Calculated properties

1. Cu2Ni3S4 (P321, No. 150): r2SCAN+rVV10 max. atomic moment 1.21 μB